Relaxed structures from a DFT study of SiH2Cl2 adsorbed on hydroxylated α-Al2O3(0001), with 5.1 terminal OH and 5.1 bridging OH per nm²

They can include metastable forms and reference structures, such as a clean host or a free molecule. Learned potentials proposed many of the starting structures, and made any amorphous part.

A slab (Al56Cl2H30O98Si), relaxed in r2SCAN+rVV10 with the first 56 atoms held:
187
Lattice="12.5758 0 0 -6.2879 10.891 0 0 0 33" pbc="T T F"
H 12.078 0.426 5.001
H 7.579 1.984 5.002
H 3.086 3.545 5.004
H -1.402 5.098 5.001
H 6.686 6.653 5.001
H 2.189 8.203 5
H -2.3 9.76 5
O 7.993 1.371 5.608
O 3.509 2.935 5.607
O -0.982 4.489 5.608
O 7.103 6.043 5.608
O 2.608 7.595 5.608
O -1.886 9.149 5.608
O 6.199 10.703 5.608
H 1.772 1.181 7.071
H 9.855 2.739 7.071
H 5.361 4.297 7.069
H 0.868 5.855 7.068
H -3.622 7.409 7.069
H 4.464 8.963 7.069
H -0.028 10.52 7.068
Al 7.934 1.521 7.303
Al 3.443 3.078 7.303
Al -1.048 4.633 7.303
Al 7.036 6.189 7.303
Al 2.545 7.744 7.303
Al -1.947 9.3 7.302
Al 6.138 10.855 7.303
O 1.209 1.086 7.858
O 9.293 2.642 7.858
O 4.803 4.198 7.859
O 0.311 5.755 7.858
O -4.18 7.31 7.858
O 3.904 8.866 7.857
O -0.588 10.422 7.856
O 10.981 0.625 8.012
O 3.784 1.529 8.037
O 6.489 2.181 8.012
O -0.707 3.085 8.038
O 1.997 3.737 8.011
O 7.378 4.64 8.038
O -2.493 5.293 8.012
O 2.887 6.196 8.038
O 5.591 6.848 8.012
O -1.605 7.752 8.038
O 1.1 8.405 8.012
O 6.479 9.307 8.038
O -3.392 9.96 8.012
O 1.988 10.864 8.038
Al 5.336 1.127 8.858
Al 0.845 2.683 8.858
Al 8.929 4.239 8.858
Al 4.438 5.795 8.858
Al -0.054 7.351 8.858
Al -4.545 8.906 8.858
Al 3.539 10.462 8.858
Al 2.731 0.521 9.202
Al 10.817 2.076 9.204
Al 6.324 3.631 9.203
Al 1.835 5.188 9.202
Al -2.656 6.745 9.203
Al 5.426 8.3 9.201
Al 0.935 9.856 9.203
O 4.303 0.081 10.094
O 6.746 0.55 10.128
O 9.604 0.968 10.144
O -0.187 1.636 10.097
O 2.254 2.104 10.127
O 5.116 2.52 10.142
O 7.899 3.193 10.101
O 10.34 3.664 10.136
O 0.626 4.077 10.139
O 3.409 4.745 10.096
O 5.851 5.214 10.13
O 8.711 5.63 10.147
O -1.087 6.3 10.101
O 1.355 6.773 10.128
O 4.219 7.188 10.137
O 7 7.856 10.097
O -3.137 8.325 10.126
O -0.275 8.743 10.138
O 2.507 9.416 10.097
O 4.947 9.884 10.124
O -4.767 10.299 10.136
Al 12.56 0.003 10.95
Al -1.814 9.343 10.95
Al 8.065 1.561 10.957
Al 3.577 3.114 10.958
Al -0.906 4.672 10.958
Al 7.17 6.229 10.953
Al 2.681 7.783 10.954
Al 5.402 1.031 11.464
Al 0.917 2.582 11.463
Al 8.999 4.146 11.458
Al 4.508 5.697 11.46
Al 0.018 7.261 11.464
Al -4.477 8.81 11.459
Al 3.603 10.365 11.461
O 8.354 0.071 12.283
O 11.219 0.486 12.277
O 1.088 0.953 12.317
O 3.863 1.628 12.278
O 6.731 2.047 12.291
O 9.174 2.526 12.338
O -0.621 3.187 12.277
O 2.238 3.599 12.284
O 4.679 4.066 12.321
O 7.467 4.737 12.293
O -2.257 5.158 12.321
O 0.187 5.626 12.319
O 2.972 6.297 12.263
O 5.833 6.711 12.283
O 8.272 7.175 12.324
O -1.529 7.846 12.269
O 1.342 8.274 12.288
O 3.779 8.737 12.314
O 6.558 9.402 12.266
O -3.156 9.819 12.277
O -0.711 10.292 12.308
Al 2.659 0.507 13.236
Al 10.757 2.054 13.211
Al 6.239 3.625 13.227
Al 1.773 5.183 13.209
Al -2.732 6.755 13.219
Al 5.348 8.296 13.216
Al 0.851 9.853 13.235
Al -1.752 9.247 13.541
Al 6.341 10.791 13.545
Al 8.126 1.457 13.558
Al 3.645 3.015 13.562
Al -0.82 4.597 13.561
Al 7.225 6.144 13.552
Al 2.751 7.696 13.552
O 6.972 0.424 14.421
O 9.681 1.065 14.373
O 2.485 1.972 14.415
O 5.197 2.607 14.386
O -1.951 3.517 14.417
O 0.718 4.169 14.378
O 6.083 5.086 14.405
O 8.784 5.729 14.414
O 1.599 6.625 14.374
O 4.301 7.28 14.366
O -2.903 8.189 14.4
O -0.209 8.839 14.352
O 5.176 9.747 14.388
O -4.697 10.386 14.373
O -0.32 1.489 14.546
O -2.138 10.833 14.511
O 7.757 3.056 14.581
O 3.284 4.616 14.552
O -1.178 6.189 14.632
O 6.873 7.73 14.562
O 2.382 9.271 14.606
Al 9.131 4.134 14.957
Al 5.506 1.048 15.132
Al 1.032 2.616 15.114
Al 4.634 5.742 15.122
Al 0.198 7.332 15.126
Al -4.341 8.854 15.13
Al 3.742 10.412 15.124
H 2.72 4.528 15.338
H 11.736 1.352 15.357
H 7.217 3.027 15.412
H -1.771 6.164 15.407
H 6.324 7.629 15.357
H 1.86 9.105 15.418
H -2.598 10.719 15.363
O 5.097 0.804 16.76
O 0.832 2.749 16.801
O 9.353 4.081 16.767
O 4.526 5.902 16.812
O 0.492 7.725 16.755
O -4.437 8.956 16.821
O 3.813 10.657 16.804
H -2.281 4.066 17.007
H 7.564 6.123 17.234
H 1.216 2.15 17.441
H 4.964 5.259 17.374
H 0.921 7.15 17.387
H -3.854 8.454 17.395
H 4.202 10.044 17.426
H 5.535 1.162 17.529
Cl 6.742 3.551 17.475
Si 8.425 5.106 17.848
Cl -2.389 6.467 17.89
H 8.478 4.754 19.267

A slab (Al56Cl2H30O98Si), relaxed in r2SCAN+rVV10 with the first 56 atoms held:
187
Lattice="12.5758 0 0 -6.2879 10.891 0 0 0 33" pbc="T T F"
H 12.078 0.426 5.001
H 7.579 1.984 5.002
H 3.086 3.545 5.004
H -1.402 5.098 5.001
H 6.686 6.653 5.001
H 2.189 8.203 5
H -2.3 9.76 5
O 7.993 1.371 5.608
O 3.509 2.935 5.607
O -0.982 4.489 5.608
O 7.103 6.043 5.608
O 2.608 7.595 5.608
O -1.886 9.149 5.608
O 6.199 10.703 5.608
H 1.772 1.181 7.071
H 9.855 2.739 7.071
H 5.361 4.297 7.069
H 0.868 5.855 7.068
H -3.622 7.409 7.069
H 4.464 8.963 7.069
H -0.028 10.52 7.068
Al 7.934 1.521 7.303
Al 3.443 3.078 7.303
Al -1.048 4.633 7.303
Al 7.036 6.189 7.303
Al 2.545 7.744 7.303
Al -1.947 9.3 7.302
Al 6.138 10.855 7.303
O 1.209 1.086 7.858
O 9.293 2.642 7.858
O 4.803 4.198 7.859
O 0.311 5.755 7.858
O -4.18 7.31 7.858
O 3.904 8.866 7.857
O -0.588 10.422 7.856
O 10.981 0.625 8.012
O 3.784 1.529 8.037
O 6.489 2.181 8.012
O -0.707 3.085 8.038
O 1.997 3.737 8.011
O 7.378 4.64 8.038
O -2.493 5.293 8.012
O 2.887 6.196 8.038
O 5.591 6.848 8.012
O -1.605 7.752 8.038
O 1.1 8.405 8.012
O 6.479 9.307 8.038
O -3.392 9.96 8.012
O 1.988 10.864 8.038
Al 5.336 1.127 8.858
Al 0.845 2.683 8.858
Al 8.929 4.239 8.858
Al 4.438 5.795 8.858
Al -0.054 7.351 8.858
Al -4.545 8.906 8.858
Al 3.539 10.462 8.858
Al 2.732 0.521 9.202
Al 10.816 2.076 9.203
Al 6.324 3.632 9.201
Al 1.835 5.189 9.203
Al -2.659 6.744 9.201
Al 5.428 8.3 9.203
Al 0.937 9.856 9.203
O 4.305 0.077 10.098
O 6.744 0.544 10.126
O 9.606 0.963 10.139
O -0.188 1.637 10.099
O 2.252 2.105 10.126
O 5.114 2.518 10.136
O 7.897 3.191 10.094
O 10.339 3.661 10.127
O 0.622 4.079 10.143
O 3.405 4.747 10.097
O 5.847 5.215 10.126
O 8.71 5.632 10.14
O -1.085 6.306 10.1
O 1.357 6.776 10.134
O 4.219 7.188 10.139
O 7.002 7.857 10.096
O -3.132 8.326 10.131
O -0.272 8.742 10.146
O 2.506 9.412 10.101
O 4.948 9.884 10.129
O -4.764 10.3 10.138
Al 12.562 0.003 10.957
Al 8.066 1.561 10.95
Al 3.579 3.115 10.952
Al -0.917 4.674 10.953
Al 7.17 6.225 10.955
Al 2.686 7.783 10.96
Al -1.813 9.34 10.955
Al 5.403 1.028 11.462
Al 0.909 2.585 11.461
Al 8.995 4.141 11.461
Al 4.511 5.695 11.462
Al 0.017 7.259 11.457
Al -4.476 8.81 11.46
Al 3.611 10.371 11.465
O 8.354 0.066 12.274
O 11.223 0.494 12.29
O 1.085 0.958 12.319
O 3.861 1.623 12.27
O 6.725 2.038 12.274
O 9.171 2.511 12.308
O -0.63 3.182 12.283
O 2.234 3.599 12.282
O 4.678 4.064 12.314
O 7.46 4.74 12.272
O -2.254 5.158 12.288
O 0.187 5.636 12.332
O 2.972 6.298 12.274
O 5.833 6.712 12.282
O 8.273 7.179 12.319
O -1.515 7.849 12.293
O 1.334 8.27 12.319
O 3.782 8.736 12.319
O 6.566 9.409 12.267
O -3.15 9.822 12.286
O -0.709 10.284 12.33
Al 2.655 0.517 13.222
Al 10.731 2.073 13.232
Al 6.253 3.618 13.228
Al 1.77 5.171 13.208
Al -2.744 6.738 13.217
Al 5.366 8.292 13.215
Al 0.866 9.864 13.233
Al 8.13 1.465 13.544
Al 3.645 3.017 13.549
Al -0.863 4.57 13.55
Al 7.24 6.126 13.558
Al 2.774 7.705 13.561
Al -1.757 9.255 13.555
Al -6.232 10.806 13.556
O 6.975 0.415 14.406
O 9.677 1.06 14.358
O 2.479 1.973 14.397
O 5.184 2.61 14.368
O -2.011 3.537 14.421
O 0.692 4.187 14.371
O 6.082 5.079 14.399
O 8.795 5.719 14.386
O 1.634 6.626 14.406
O 4.311 7.277 14.38
O -2.898 8.194 14.408
O -0.201 8.842 14.426
O 5.192 9.739 14.38
O -4.682 10.391 14.374
O 7.742 3.052 14.499
O -0.31 1.498 14.608
O 3.276 4.606 14.557
O -1.228 6.171 14.577
O 6.876 7.723 14.553
O 2.404 9.295 14.614
O -2.113 10.843 14.558
Al 0.157 7.253 14.965
Al 5.534 1.081 15.13
Al 1.045 2.644 15.121
Al 9.092 4.155 15.129
Al 4.641 5.726 15.119
Al -4.349 8.849 15.125
Al 3.779 10.431 15.124
H 6.323 7.623 15.346
H 11.724 1.353 15.408
H 7.284 2.948 15.354
H 2.754 4.472 15.367
H -1.815 6.151 15.368
H 1.848 9.239 15.419
H -2.656 10.744 15.358
O 8.663 3.874 16.747
O 5.384 1.198 16.817
O 1.089 2.95 16.796
O 4.554 5.847 16.812
O 0.217 7.085 16.784
O -4.448 8.985 16.816
O 3.995 10.76 16.776
H 0.015 6.174 17.065
H -1.594 9.117 17.186
H 5.949 0.694 17.405
H 4.981 5.236 17.411
H -4.038 8.319 17.375
H 4.397 10.16 17.403
H 1.464 2.363 17.451
H 9.014 4.324 17.514
Cl -2.347 6.532 17.637
Cl 1.073 9.569 17.655
Si -0.622 8.222 17.82
H -0.53 7.93 19.25

A slab (Al56Cl2H30O98Si), relaxed in r2SCAN+rVV10 with the first 56 atoms held:
187
Lattice="12.5758 0 0 -6.2879 10.891 0 0 0 33" pbc="T T F"
H 12.078 0.426 5.001
H 7.579 1.984 5.002
H 3.086 3.545 5.004
H -1.402 5.098 5.001
H 6.686 6.653 5.001
H 2.189 8.203 5
H -2.3 9.76 5
O 7.993 1.371 5.608
O 3.509 2.935 5.607
O -0.982 4.489 5.608
O 7.103 6.043 5.608
O 2.608 7.595 5.608
O -1.886 9.149 5.608
O 6.199 10.703 5.608
H 1.772 1.181 7.071
H 9.855 2.739 7.071
H 5.361 4.297 7.069
H 0.868 5.855 7.068
H -3.622 7.409 7.069
H 4.464 8.963 7.069
H -0.028 10.52 7.068
Al 7.934 1.521 7.303
Al 3.443 3.078 7.303
Al -1.048 4.633 7.303
Al 7.036 6.189 7.303
Al 2.545 7.744 7.303
Al -1.947 9.3 7.302
Al 6.138 10.855 7.303
O 1.209 1.086 7.858
O 9.293 2.642 7.858
O 4.803 4.198 7.859
O 0.311 5.755 7.858
O -4.18 7.31 7.858
O 3.904 8.866 7.857
O -0.588 10.422 7.856
O 10.981 0.625 8.012
O 3.784 1.529 8.037
O 6.489 2.181 8.012
O -0.707 3.085 8.038
O 1.997 3.737 8.011
O 7.378 4.64 8.038
O -2.493 5.293 8.012
O 2.887 6.196 8.038
O 5.591 6.848 8.012
O -1.605 7.752 8.038
O 1.1 8.405 8.012
O 6.479 9.307 8.038
O -3.392 9.96 8.012
O 1.988 10.864 8.038
Al 5.336 1.127 8.858
Al 0.845 2.683 8.858
Al 8.929 4.239 8.858
Al 4.438 5.795 8.858
Al -0.054 7.351 8.858
Al -4.545 8.906 8.858
Al 3.539 10.462 8.858
Al 2.732 0.521 9.203
Al 10.817 2.076 9.203
Al 6.325 3.632 9.203
Al 1.835 5.188 9.203
Al -2.657 6.744 9.202
Al 5.427 8.299 9.204
Al 0.936 9.855 9.201
O 4.304 0.079 10.096
O 6.745 0.547 10.126
O 9.608 0.963 10.14
O -0.187 1.635 10.098
O 2.254 2.105 10.13
O 5.115 2.52 10.14
O 7.898 3.19 10.097
O 10.339 3.659 10.128
O 0.625 4.075 10.141
O 3.407 4.746 10.099
O 5.848 5.215 10.13
O 8.71 5.632 10.14
O -1.085 6.302 10.097
O 1.356 6.771 10.127
O 4.218 7.187 10.141
O 7 7.858 10.099
O -3.136 8.326 10.128
O -0.274 8.743 10.139
O 2.508 9.414 10.097
O 4.95 9.883 10.129
O -4.766 10.299 10.14
Al 12.562 0.005 10.954
Al 8.068 1.559 10.952
Al 3.579 3.116 10.957
Al -0.913 4.672 10.954
Al 7.172 6.226 10.956
Al 2.68 7.783 10.953
Al -1.813 9.339 10.951
Al 5.404 1.03 11.46
Al 0.915 2.588 11.463
Al 8.999 4.14 11.461
Al 4.509 5.697 11.464
Al 0.016 7.254 11.46
Al -4.476 8.808 11.462
Al 3.609 10.365 11.461
O 8.359 0.068 12.275
O 11.221 0.487 12.29
O 1.086 0.956 12.32
O 3.867 1.627 12.276
O 6.729 2.039 12.282
O 9.174 2.509 12.317
O -0.624 3.182 12.278
O 2.24 3.601 12.292
O 4.681 4.066 12.323
O 7.462 4.737 12.273
O -2.253 5.153 12.287
O 0.188 5.623 12.318
O 2.968 6.292 12.275
O 5.834 6.712 12.291
O 8.274 7.177 12.323
O -1.524 7.849 12.272
O 1.339 8.266 12.286
O 3.781 8.736 12.318
O 6.562 9.403 12.28
O -3.154 9.822 12.286
O -0.71 10.29 12.315
Al 2.66 0.515 13.221
Al 10.743 2.072 13.22
Al 6.256 3.62 13.224
Al 1.759 5.184 13.218
Al -2.729 6.734 13.217
Al 5.35 8.293 13.222
Al 0.86 9.849 13.217
Al 8.139 1.46 13.549
Al -1.742 9.242 13.546
Al 3.65 3.023 13.559
Al -0.844 4.578 13.555
Al 7.247 6.127 13.556
Al 2.747 7.687 13.55
Al 6.337 10.803 13.551
O 6.986 0.411 14.407
O 9.69 1.058 14.381
O 2.495 1.968 14.405
O 5.196 2.607 14.382
O -1.992 3.525 14.414
O 0.707 4.172 14.378
O 6.089 5.077 14.4
O 8.797 5.714 14.383
O 1.595 6.636 14.406
O 4.296 7.282 14.371
O -2.897 8.191 14.398
O -0.193 8.838 14.375
O 5.19 9.748 14.41
O -4.692 10.396 14.379
O 7.761 3.055 14.528
O -2.114 10.832 14.548
O -0.31 1.507 14.569
O 3.292 4.617 14.588
O -1.208 6.176 14.556
O 6.883 7.715 14.589
O 2.38 9.281 14.559
Al 5.534 1.059 15.116
Al 1.053 2.628 15.118
Al 9.124 4.158 15.116
Al 4.655 5.745 15.122
Al 0.149 7.294 15.115
Al -4.337 8.851 15.107
Al 3.738 10.4 15.117
H 7.252 2.948 15.349
H -1.782 6.107 15.341
H 1.822 9.183 15.349
H 11.701 1.412 15.354
H 2.72 4.514 15.366
H 6.338 7.568 15.381
H -2.635 10.712 15.36
H -2.768 6.741 16.745
O 5.397 1.142 16.809
O 1.011 2.775 16.812
O 8.899 4.136 16.798
O 4.697 5.979 16.807
O 0.085 7.468 16.808
O -4.19 8.918 16.81
O 3.673 10.536 16.812
H 5.843 0.559 17.421
H 1.535 2.264 17.426
H 9.433 3.679 17.445
H 5.198 5.432 17.412
H 0.402 6.819 17.437
H -4.783 9.372 17.407
H 3.949 9.861 17.429
Si -2.729 6.948 18.195
H -2.206 8.238 18.655
Cl -1.475 5.486 18.959
Cl 7.995 6.628 19.015

A slab (Al56Cl2H30O98Si), relaxed in r2SCAN+rVV10 with the first 56 atoms held:
187
Lattice="12.5758 0 0 -6.2879 10.891 0 0 0 33" pbc="T T F"
H 12.078 0.426 5.001
H 7.579 1.984 5.002
H 3.086 3.545 5.004
H -1.402 5.098 5.001
H 6.686 6.653 5.001
H 2.189 8.203 5
H -2.3 9.76 5
O 7.993 1.371 5.608
O 3.509 2.935 5.607
O -0.982 4.489 5.608
O 7.103 6.043 5.608
O 2.608 7.595 5.608
O -1.886 9.149 5.608
O 6.199 10.703 5.608
H 1.772 1.181 7.071
H 9.855 2.739 7.071
H 5.361 4.297 7.069
H 0.868 5.855 7.068
H -3.622 7.409 7.069
H 4.464 8.963 7.069
H -0.028 10.52 7.068
Al 7.934 1.521 7.303
Al 3.443 3.078 7.303
Al -1.048 4.633 7.303
Al 7.036 6.189 7.303
Al 2.545 7.744 7.303
Al -1.947 9.3 7.302
Al 6.138 10.855 7.303
O 1.209 1.086 7.858
O 9.293 2.642 7.858
O 4.803 4.198 7.859
O 0.311 5.755 7.858
O -4.18 7.31 7.858
O 3.904 8.866 7.857
O -0.588 10.422 7.856
O 10.981 0.625 8.012
O 3.784 1.529 8.037
O 6.489 2.181 8.012
O -0.707 3.085 8.038
O 1.997 3.737 8.011
O 7.378 4.64 8.038
O -2.493 5.293 8.012
O 2.887 6.196 8.038
O 5.591 6.848 8.012
O -1.605 7.752 8.038
O 1.1 8.405 8.012
O 6.479 9.307 8.038
O -3.392 9.96 8.012
O 1.988 10.864 8.038
Al 5.336 1.127 8.858
Al 0.845 2.683 8.858
Al 8.929 4.239 8.858
Al 4.438 5.795 8.858
Al -0.054 7.351 8.858
Al -4.545 8.906 8.858
Al 3.539 10.462 8.858
Al 2.732 0.522 9.204
Al 10.817 2.076 9.202
Al 6.325 3.632 9.202
Al 1.835 5.188 9.204
Al -2.657 6.744 9.202
Al 5.426 8.3 9.202
Al 0.935 9.856 9.202
O 4.303 0.082 10.098
O 6.744 0.549 10.127
O 9.607 0.964 10.139
O -0.185 1.636 10.096
O 2.257 2.109 10.136
O 5.115 2.521 10.144
O 7.898 3.19 10.095
O 10.34 3.659 10.127
O 0.628 4.076 10.144
O 3.404 4.747 10.104
O 5.844 5.216 10.127
O 8.71 5.632 10.136
O -1.083 6.301 10.099
O 1.356 6.771 10.13
O 4.215 7.186 10.142
O 6.999 7.858 10.095
O -3.135 8.328 10.126
O -0.274 8.744 10.138
O 2.507 9.415 10.097
O 4.948 9.882 10.125
O -4.766 10.3 10.139
Al 12.559 0.006 10.948
Al 7.17 6.226 10.948
Al 8.069 1.559 10.953
Al 3.58 3.118 10.97
Al -0.912 4.67 10.955
Al 2.678 7.785 10.956
Al -1.811 9.34 10.951
Al 5.401 1.034 11.461
Al 0.92 2.591 11.465
Al 9.001 4.142 11.457
Al 4.501 5.702 11.464
Al 0.017 7.25 11.464
Al -4.474 8.81 11.459
Al 3.607 10.364 11.459
O 8.357 0.072 12.273
O 11.22 0.485 12.278
O 1.089 0.959 12.321
O 3.867 1.635 12.286
O 6.73 2.044 12.287
O 9.169 2.511 12.316
O -0.621 3.181 12.276
O 2.237 3.606 12.317
O 4.675 4.071 12.324
O 7.462 4.738 12.261
O -2.251 5.153 12.282
O 0.192 5.621 12.332
O 2.962 6.292 12.29
O 5.83 6.714 12.286
O 8.276 7.178 12.311
O -1.523 7.85 12.272
O 1.338 8.268 12.286
O 3.777 8.735 12.318
O 6.561 9.402 12.272
O -3.152 9.824 12.284
O -0.712 10.294 12.313
Al 2.663 0.515 13.222
Al 10.739 2.066 13.208
Al 6.255 3.623 13.203
Al -2.728 6.737 13.215
Al 5.35 8.292 13.221
Al 0.857 9.855 13.211
Al 1.757 5.188 13.257
Al 7.253 6.134 13.539
Al -1.744 9.245 13.548
Al 6.34 10.79 13.541
Al 8.139 1.467 13.557
Al 3.649 3.039 13.584
Al -0.849 4.574 13.553
Al 2.732 7.693 13.554
O 6.984 0.415 14.405
O 9.689 1.053 14.374
O 2.498 1.969 14.422
O 5.207 2.615 14.383
O -1.999 3.514 14.396
O 0.694 4.164 14.405
O 6.098 5.07 14.37
O 8.793 5.721 14.366
O 1.578 6.652 14.426
O 4.284 7.285 14.371
O -2.898 8.193 14.398
O -0.19 8.844 14.364
O 5.187 9.743 14.398
O -4.689 10.396 14.374
O -0.33 1.49 14.538
O 7.782 3.061 14.575
O 3.302 4.632 14.637
O -1.221 6.164 14.557
O 6.879 7.715 14.567
O 2.381 9.287 14.564
O -2.114 10.837 14.552
Al 5.536 1.063 15.119
Al 1.026 2.596 15.078
Al 9.143 4.185 15.121
Al 4.677 5.747 15.075
Al 0.117 7.302 15.128
Al -4.344 8.849 15.113
Al 3.746 10.399 15.115
H 11.684 1.398 15.327
H 7.197 2.978 15.347
H -1.78 6.07 15.348
H 1.808 9.199 15.344
H 6.373 7.562 15.388
H -2.643 10.719 15.359
H 2.785 4.594 15.496
O 5.425 1.165 16.811
O 0.883 2.577 16.808
O 9.163 4.399 16.806
O -0.077 7.532 16.794
O -4.395 9.036 16.804
O 3.712 10.552 16.81
O 2.248 4.708 17.081
Cl 5.168 6.101 17.125
H 1.689 3.87 17.155
H 1.168 1.816 17.319
H 5.829 0.55 17.422
H 9.551 3.791 17.434
H -4.013 8.414 17.423
H 4.137 9.938 17.408
H -0.038 6.914 17.525
H 2.503 7.047 18.08
Si 2.335 5.632 18.431
H 3.305 5.13 19.417
Cl 0.479 5.476 19.357
